First-principles data

PBEsol predicts that La3Fe2RuCo6 (C2/m) (remark: doubtful: it relaxed to a cell whose proportions differ from the given one's by over 8%) has a ΔH_mix relative to LaRuCo2 (R-3m) and LaFeCo2 (R-3m) of -1.965 meV/atom, a Poisson's ratio from the Hill-averaged bulk and shear moduli of 0.328, a longitudinal wave velocity of the polycrystalline aggregate of 4.600 km s⁻¹, an aggregate shear-wave velocity V_S of 2.326 km s⁻¹ and a θ_D^el of 300.1 K.